DFT results

compound  symmetry  method  result
AgSn2  Fm-3m  HSEsol  volume 25 Å³/atom
ZnHg3Se4  Cm  r2SCAN  density 7.368 g/cm³; mean distance to the nearest neighbour 2.562 Å; lattice constant a 15.86 Å; lattice constant b 4.259 Å; lattice constant c 7.397 Å; β of the conventional cell 117.5 °